| Formula | Space group | Functional | Result |
|---|---|---|---|
| TaHfN | C2/m | HSE06 | theoretical VBM–CBM gap 0.00 eV |
| Ir$_2$Li$_6$O$_7$ | P$\bar{1}$ | r²SCAN | n(Ir 5d) per atom summed over filled states 6.7; centroid of the occupied Ir 5d PDOS (E$_{VBM}$ = 0) -4.08 eV; n(O 2p) per atom summed over filled states 5.1; centroid of the occupied O 2p PDOS (E$_{VBM}$ = 0) -4.23 eV |
| YTlSi$_2$O$_6$ | C2/c | r²SCAN | theoretical smallest direct band-gap energy E$_g$,dir 4.76 eV; theoretical energy gap including spin-orbit interaction 4.42 eV |
| Ba4PHS2 | Imma | r²SCAN+rVV10 | average net Bader charge per Ba atom 1.40 e; average net Bader charge per P atom -1.89 e; average net Bader charge per H atom -0.78 e; average net Bader charge per S atom -1.47 e |
| C$_{15}$H$_{12}$Cl$_2$N$_2$O$_3$ | Cc | HSE06 | theoretical VBM–CBM gap 3.28 eV |
| Nb$_3$Ag$_2$TeS$_6$ | Amm2 | r²SCAN | n(Ag 4d) per atom summed over filled states 9.9; centre of gravity of the occupied Ag 4d states with respect to the Fermi energy -3.77 eV; n(Nb 4d) per atom summed over filled states 4.2; n(Te 5s) per atom summed over filled states 1.9; centre of gravity of the occupied Te 5s states with respect to the Fermi energy -10.86 eV; n(Te 5p) per atom summed over filled states 4.2 |
| IrK$_4$O$_4$ | C2/m | r²SCAN | hydrostatic pressure coefficient of the energy gap -18.6 meV/GPa; theoretical band-gap deformation potential dE_g/d ln V 0.58 eV; theoretical derivative of the smallest direct gap with respect to ln V 0.64 eV; d(log moment)/d(log volume) 0.06; inverse volume compressibility 31.2 GPa |
| Sn$_3$Pt$_4$MgCa$_2$ | P$\bar{4}$m2 | r²SCAN | first-neighbor distance r(Pt–Sn) 2.60 angstrom; first-neighbor distance r(Mg–Pt) 2.68 angstrom; first-neighbor distance r(Ca–Sn) 3.37 angstrom |
| ReSr$_2$NaO$_6$ | P2$_1$/c | r²SCAN | average net Bader charge per Na atom 0.87 e; average net Bader charge per Sr atom 1.65 e; average net Bader charge per Re atom 3.11 e; average net Bader charge per O atom -1.21 e |
| Pd$_3$La$_2$Ge$_4$Si | P$\bar{4}$m2 | r²SCAN | Re ε$_r$ at 633 nm wavelength -1.6; ε$_2$ at 633 nm 18 |
| Zn$_4$Pt$_3$PdCa$_2$ | P$\bar{4}$m2 | r²SCAN | formation energy from the elements -0.74 eV/atom |
| AgPS$_2$ | R$\bar{3}$ | r²SCAN | 11 component of the elastic stiffness tensor in Voigt notation 72.7 GPa; 12 component of the elastic stiffness tensor in Voigt notation 33.1 GPa; 13 component of the elastic stiffness tensor in Voigt notation 29.9 GPa; 33 component of the elastic stiffness tensor in Voigt notation 28.5 GPa; 44 component of the elastic stiffness tensor in Voigt notation 14.1 GPa; 14 component of the elastic stiffness tensor in Voigt notation 1.8 GPa |